Calculated properties

LiYS2 [R-3m] | r2SCAN+rVV10 | formation energy per atom -2.14 eV per atom
orthorhombic In<sub>2</sub>AlN<sub>3</sub> (indium aluminum nitride) [#36], (100) facet | DFT-r2SCAN | surface formation energy 1.70 J m⁻²